Crystal & Case & Method & Remark & ΔE‡ relative to the adsorbed reactants [eV] & Transition state energy ETS referenced to the free reactants [eV] & Ea,rev (from adsorbed products) [eV] \\
\hline
H/Si(110) at a coverage of one H on every top-layer Si atom & etch step (*Si)(*SiH)2SiH + HBr(g) → (*Si)(*SiH)2SiBr + H2(g) (HBr replacing H), cell area 1.25 nm² & HSE06-D3(BJ)//r2SCAN+rVV10 with a ωB97M-V cluster correction & r2SCAN+rVV10 missed its lab check on barriers & 1.38 & 1.26 & 1.44 \\